Computed values

| compound | space group | case | functional | remark | calculated band gap [eV] |
|---|---|---|---|---|---|
| PbSnGe2Te4 | R3m, rhombohedral | - | r2SCAN+rVV10 | - | 0.67 |
| TeS | P3221 | - | HSE06+D3 | - | 1.04 |
| Os2VAl | Fm-3m, cubic | - | DFT-HSE06 | - | 0.00 |
| CaGe4O9 | C2, monoclinic | - | DFT-r2SCAN | - | 3.89 |
| LiBiS2 | I41/amd | - | r2SCAN+rVV10 | without spin-orbit coupling | 0.91 |
| Ca6Zn15Sb14 | P3, trigonal | ISPIN = 1 | HSEsol | - | 0.25 |
| TlDy2InSe4 | R-3m | - | r2SCAN+rVV10 | 4f levels left out | 1.10 |
| BaLaCu4 | P6/mmm, hexagonal | - | DFT-r2SCAN | - | 0.00 |